Q: What does PBEsol ΔSCF on r2SCAN geometries give for N at the C position neighboring As at the Si position in 4H-silicon carbide (4H polytype, charge 0, on the Si site with 4 C at 1.88 to 1.89 Å and the C site with 4 Si at 1.88 to 1.90 Å, atom: Si with 1 N at 1.77 Å and 3 C at 1.86 to 1.90 Å, 1.8 Å from the defect) (remark: such values missed their lab check; the frozen core may make Si's shifts 10 to 20% too large)?
A: The core-level Si 2p binding-energy shift (relative to the same site in the perfect crystal) is 0.30 eV and the core-level Si 2p binding-energy shift (relative to the mean over Si's sites in the perfect crystal) is 0.28 eV.